Simulation summary

| formula | space group | functional | direction-averaged linear CTE at 300 K (MLIP) [×10⁻⁶ K⁻¹] | average linear CTE (300–1000 K, MLIP) [×10⁻⁶ K⁻¹] | Grüneisen parameter γ at 300 K (MLIP) | constant-volume temperature derivative of pressure at 300 K from a machine-learned force field [MPa/K] | MLIP-predicted coefficient of thermal expansion α_a at 300 K [×10⁻⁶ K⁻¹] | b-axis CTE at 300 K (ML potential) [×10⁻⁶ K⁻¹] |
|---|---|---|---|---|---|---|---|---|
| CuAlSnS4 | #74 | a learned potential, quasi-harmonic to first order, on a structure that the potential relaxed and DFT didn't | 9.8 | 10.7 | 1.34 | 2.62 | 9.4 | 10.3 |
| ZrGeO4 | I41/a | a learned potential, quasi-harmonic to first order, on a structure that the potential relaxed and DFT didn't | 4.3 | 5.6 | 1.08 | 3.02 | 3.3 | 3.3 |